First-principles data

Formula	Space group	Functional	Computed band gap [eV]
BiF3	P6_3/mmc	BEEF-vdW	5.42